Computed values

| Formula | Case | Theory | Remark | Result |
|---|---|---|---|---|
| a-Ge0.46Te0.14S0.4 | - | r2SCAN+rVV10 | a learned potential made the glass | harmonic specific heat at 100 K 0.242 J/g·K; harmonic specific heat at 150 K 0.300 J/g·K; harmonic specific heat at 200 K 0.331 J/g·K; harmonic specific heat at 250 K 0.349 J/g·K; harmonic specific heat at 300 K 0.360 J/g·K; harmonic specific heat at 400 K 0.372 J/g·K |
| a-Sn0.68In0.21Zn0.11Ox | - | r2SCAN with HSE06's shift | a learned potential made the glass | refractive index at a wavelength of 633 nm 2.106 |
| a-Ge0.32As0.2Te0.2Se0.28 | - | r2SCAN+rVV10 | a learned potential made the glass; this method failed its lab check; its conductivities tend to be low | 100 K thermal conductivity by the Allen-Feldman (AF) method 0.137 W m⁻¹ K⁻¹; 150 K thermal conductivity by the Allen-Feldman (AF) method 0.145 W m⁻¹ K⁻¹; 200 K thermal conductivity by the Allen-Feldman (AF) method 0.149 W m⁻¹ K⁻¹; 250 K thermal conductivity by the Allen-Feldman (AF) method 0.150 W m⁻¹ K⁻¹; 400 K thermal conductivity by the Allen-Feldman (AF) method 0.152 W m⁻¹ K⁻¹; 500 K thermal conductivity by the Allen-Feldman (AF) method 0.153 W m⁻¹ K⁻¹ |
| amorphous silicon strontium oxynitride (Sr/(Si+Sr) = 0.05, N/(N+O) = 0.93) | - | r2SCAN+rVV10 | a learned potential made the glass; this method failed its lab check; its conductivities tend to be low | κAF at 300 K 1.30 W m⁻¹ K⁻¹; coefficient of thermal diffusivity at 300 K 0.640 mm²/s |
| a-Zr0.67Ti0.33O2 | - | r2SCAN+rVV10 | a learned potential made the glass | mean Born charge of O -2.60 e; mean Born charge of Ti 4.92 e; mean Born charge of Zr 5.33 e |
| a-Si-N-O (40 at.% N and 20 at.% O, balance Si) | Al substituting for Si, site-averaged, EF at VBM, μ from fcc Al and elemental Si | r²SCAN | the same calculation in HSE06 failed its lab check in oxides; a learned potential made the glass | ΔHf of the defect, charge state 0 0.79 eV; ΔHf of the defect, charge state -1 1.17 eV |
| a-In0.45Sn0.4W0.15O1.93 | - | r2SCAN+rVV10 | a learned potential made the glass | clamped-ion relative permittivity 4.29; εs 16.1 |
| a-In0.85Mg0.15O1.43 | - | r2SCAN+rVV10 | a learned potential made the glass | ρ 6.42 g/cc |
| a-Si0.7P0.16Mg0.14O1.94 | - | r2SCAN+rVV10 | a learned potential made the glass | harmonic specific heat at 100 K 0.271 J/g·K; harmonic specific heat at 150 K 0.425 J/g·K; harmonic specific heat at 200 K 0.553 J/g·K; harmonic specific heat at 250 K 0.660 J/g·K; harmonic specific heat at 300 K 0.749 J/g·K; harmonic specific heat at 400 K 0.885 J/g·K |
| amorphous Fe73Co15Ta12 | - | r²SCAN | a learned potential made the glass; some cells are partly ordered | ρ 9.44 g/cc |
| amorphous silicon-hydrogen (54 at.% Si and 46 at.% H, ρ = 1.951 g/cm³) | - | r2SCAN+rVV10 | a learned potential made the glass | minimum thermal conductivity κ_min at 300 K from the Cahill model 1.1 W m⁻¹ K⁻¹; κ_min (Cahill-Pohl, high-T limit) 1.3 W m⁻¹ K⁻¹; vL 6.48 km s⁻¹; shear wave velocity 3.55 km s⁻¹ |
| a-Ti0.72Si0.28O2 | - | r2SCAN+rVV10 | a learned potential made the glass | minimum thermal conductivity κ_min at 300 K from the Cahill model 1.1 W m⁻¹ K⁻¹; κ_min (Cahill-Pohl, high-T limit) 1.3 W m⁻¹ K⁻¹; vL 5.93 km s⁻¹; shear wave velocity 3.29 km s⁻¹ |
| a-Ga0.07Te0.78Se0.15 | - | r2SCAN+rVV10 | a learned potential made the glass; this method failed its lab check; its conductivities tend to be low | 100 K thermal conductivity by the Allen-Feldman (AF) method 0.130 W m⁻¹ K⁻¹; 150 K thermal conductivity by the Allen-Feldman (AF) method 0.135 W m⁻¹ K⁻¹; 200 K thermal conductivity by the Allen-Feldman (AF) method 0.136 W m⁻¹ K⁻¹; 250 K thermal conductivity by the Allen-Feldman (AF) method 0.137 W m⁻¹ K⁻¹; 400 K thermal conductivity by the Allen-Feldman (AF) method 0.138 W m⁻¹ K⁻¹; 500 K thermal conductivity by the Allen-Feldman (AF) method 0.138 W m⁻¹ K⁻¹ |
| a-Ge0.46Se0.54 | - | r2SCAN+rVV10 | a learned potential made the glass | harmonic specific heat at 500 K 0.322 J/g·K; harmonic specific heat at 600 K 0.324 J/g·K |
| a-As0.34Se0.32S0.34 | - | r2SCAN+rVV10 | a learned potential made the glass | ρ 3.680 g/cc; modulus of elasticity in tension 14.188 GPa; mean coordination number (MCN) 2.340; average bond length 2.334 angstrom; E_form -0.032 eV/atom |
| a-Ti0.56Ta0.25Bi0.19O2.03 | - | r2SCAN+rVV10 | a learned potential made the glass | ρ 6.06 g/cc |